DFT results

When InAsSe (space group Pnma, orthorhombic) is calculated with AMSET (on r2SCAN's bands), the μn (photodiode) is 274.5 cm²/(V s) and the μp in the photodiode is 61.7 cm²/(V s). We ran r²SCAN on ZrAuCd (space group P6_3/mmc, hexagonal) and found that its minimum over directions of the r2SCAN phonon-limited resistivity ρ at 300 K is 19.64 uOhm cm. We ran r²SCAN on YO (space group R-3m, rhombohedral) and found that its incompressibility is 113 GPa. When CsIn3Pb (space group Cmcm) is calculated with r²SCAN, the density ρ is 6.65 g cm⁻³, the ΔE vs. competing phases is 16 meV per atom, the cohesive energy of the solid is 2.37 eV atom⁻¹ and the density of states at the Fermi level is 0.34 per eV per atom. When 3C-GaP is calculated with r2SCAN+rVV10, the incompressibility is 90 GPa. When GaP (F-43m) is measured, the bulk modulus is 88.8 GPa (single crystal, 300 K, from single-crystal elastic constants). We ran r²SCAN on Cu2InGaO4 (space group P-3m1, trigonal) and found that its ΔEf is -1.36 eV atom⁻¹. When TaAl2 (space group Pnma, orthorhombic) is calculated with r²SCAN, the shear modulus μ is 95 GPa and the tensile modulus is 235 GPa. We ran r²SCAN on HgZnSeS (space group R3m) and found that its κ_lat along the a axis at 300 K from the phonon Boltzmann equation in r2SCAN is 2.43 W/m-K, its lattice contribution to the thermal conductivity along b at 300 K (Boltzmann transport, r2SCAN meta-GGA) is 2.43 W/m-K, its lattice thermal conductivity along [001] at 300 K obtained by solving the BTE with r2SCAN force constants is 1.21 W/m-K, its Λ at κ_cum/κL = 0.5 (r2SCAN phonon BTE, 300 K) is 14.6 nm, its mean κ_lat at 300 K with no phonon–isotope scattering (r2SCAN phonon BTE) is 2.05 W/m-K and its relative weight of four-phonon processes in the scattering of heat-conducting phonons at 300 K (r2SCAN Boltzmann transport) is 33.5 %.